## bare Ir(111), Mg atom (in C5H5Mg; bonded to 5 C, and to 3 Ir of the surface) of reacted MgCp2 (split into C5H5Mg (on Ir) and C5H5 (on Ir)), coverage 0.98 per nm²
r²SCAN+rVV10 results
remark: other products may be lower
shortest Mg–C bond length: 2.33 Å
d_max(Mg–C): 2.34 Å
shortest Mg–Ir bond length to the surface: 2.71 Å
maximum bond length r_max(Mg–Ir_surf): 2.83 Å
height h above the top non-H atom of the adsorbate-free slab: 2.3 Å

## bare GaN(10-10), Mg atom (bonded to 4 C, and to 2 N of the surface) of intact adsorbed MgCp2, coverage 1.01 per nm²
r²SCAN+rVV10 results
remark: partly dissociated, with a bond stretched by over 18%
shortest Mg–C bond length: 2.34 Å
d_max(Mg–C): 2.52 Å
shortest Mg–N bond length to the surface: 2.09 Å
maximum bond length r_max(Mg–N_surf): 2.15 Å
height h above the top non-H atom of the adsorbate-free slab: 1.6 Å